First-principles data

Compound; Space group; Case; Functional; Result
Zr4RuAlC2; P-6m2; Ge substituting for C, 1 in 8; r2SCAN; ΔE_sub 2.99 eV
hexagonal Ni₆InSb; P6̄m2, no. 187; neutral In on the Ni site (site 2 of 2), 24 atoms per supercell, pure elements as reference; r2SCAN+rVV10; ΔEf 1.17 eV
rhombohedral CoAuSn₄; R3̄m, no. 166; (112̄0) surface plane, thickness t = 13.4 Å; HSE06; theoretical band gap Eg 0.00 eV
rhombohedral Sb₂SSe₂; R3̄m, no. 166; 2D slab, layer number N = 1; r2SCAN+D4; enthalpy of formation -0.25 eV atom⁻¹
monoclinic AsP; C2/m, no. 12; 2D slab, 3-layer; rVV10; ionization potential (IP) 4.93 eV
monoclinic ScZr₅N₆; C2/m, no. 12; -; LDA; theoretical band gap Eg 0.00 eV
HfCoAl; P-62m; (10-10) surface, 17.7 Å film; r2SCAN; theoretical band gap Eg 0.00 eV
hexagonal Ba₂Ga₃Si; P6̄m2, no. 187; (112̄0) surface plane, thickness t = 8.6 Å; r2SCAN; electron work function 3.09 eV